tetragonal ordered RbCl0.5I0.5 (P4/mmm, no. 123), Se-for-Cl substitution, 1 in every 8 substituted by DFT-PBEsol (remark: doubtful) => maximum site-projected spin moment 0.312 Bohr magnetons
monoclinic Zn3SSeTe(010) surface (Cm, no. 8), slab thickness = 6.1 Å by DFT-PBE => ionization potential (IP) 5.62 eV